DFT results

hcp Ru asymmetric 70° GB (10 -6 -4 1)/(8 -6 -2 -9) with interstitial H, MLIP stability rank 58/112 (rank 1 most stable), solute coverage 0.99 atoms/nm² | PBEsol + Landauer transport (remark: the same calculation in r2SCAN missed its lab check on pure metals' clean boundaries; it moved off that site as it relaxed) | change in specific resistance relative to the clean grain boundary: 0.008 fΩ m² | areal resistance: 0.770 fΩ m² | mean electron reflectivity seen from the (10 -6 -4 1) grain: 51.8 % | mean electron reflectivity seen from the (8 -6 -2 -9) grain: 57.7 % | G/A (Landauer): 0.7108 ×10¹⁵ S/m²